DFT results

| formula | system | theory | remark | result |
|---|---|---|---|---|
| initially bare InP(110), after adsorbing 10.9 Cl per nm² | reaction Cl(g) → Cl(surface), 1.47 nm² cell | HSE06//r²SCAN+rVV10 | r2SCAN+rVV10 missed its lab check on metals; a rebuilt layer, which a real surface needn't reach | average reaction energy from zero to this coverage -2.77 eV |
| hydroxyl-terminated monoclinic ZrO2(-111) with 4.5 bridging OH/nm², loaded with 4.5 HCl/nm² | reaction HCl(g) → HCl(surface, split or whole), 1.33 nm² supercell | RPBE//r²SCAN+rVV10 | not checked against measurements; a rebuilt layer, which a real surface needn't reach | average reaction energy from zero to this coverage -0.86 eV; average ΔE of reaction over the coverage range from 3.0 per nm² to the present coverage -0.40 eV |
| initially bare (10-10) surface of AlN after replacing 1.1 N per nm² with 3 F each | reaction N(surface) + 3 HF(g) → 3 F(surface) + NH3(g), 0.93 nm² supercell | HSE06//r²SCAN+rVV10 | not checked against measurements | average reaction energy from zero to this coverage -6.65 eV |
| reconstructed fluorinated β-Ga2O3(010) with terminal and bridging F after adsorption of 0.7 HF/nm² | reaction HF(g) → HF(surface, split or whole), 1.37 nm² supercell | HSE06//r²SCAN+rVV10 | not checked against measurements; a rebuilt layer, which a real surface needn't reach | average reaction energy from zero to this coverage -0.68 eV |
| originally bare (0001) face of alpha-Al2O3 with 5.1 oxygen atoms removed per square nanometer and 2 Cl put in place of each | reaction O(surface) + 2 HCl(g) → 2 Cl(surface) + H2O(g), 1.37 nm² supercell | (RPA+rSE)@PBEsol//r²SCAN+rVV10 | not checked against measurements; a rebuilt layer, which a real surface needn't reach | average reaction energy from zero to this coverage -0.72 eV |
| O/Cu(100) with 11.8 O atoms nm⁻² adsorbed on the originally clean surface | reaction 1/2 O2(g) → O(surface), 1.01 nm² supercell | r²SCAN+rVV10 | this method missed its lab check; a rebuilt layer, which a real surface needn't reach | average reaction energy from zero to this coverage -1.73 eV; average ΔE of reaction over the coverage range from 7.9 per nm² to the present coverage -1.06 eV |
| S/Mo(110) with 3.6 S atoms nm⁻² adsorbed on the originally clean surface | reaction S(g) → S(surface), 0.84 nm² supercell | rev-vdW-DF2//r²SCAN+rVV10 | r2SCAN+rVV10 missed its lab check | average reaction energy from zero to this coverage -6.35 eV |
| Si0.5Ge0.5(100)-(2×1) with one H per dimer atom, after substituting F for 0.8 H per nm² | reaction H(surface) + HF(g) → F(surface) + H2(g), 1.23 nm² supercell | RPA@PBEsol//r²SCAN+rVV10 | r2SCAN+rVV10 missed its lab check on metals; one random arrangement of the alloy | average reaction energy from zero to this coverage -0.97 eV |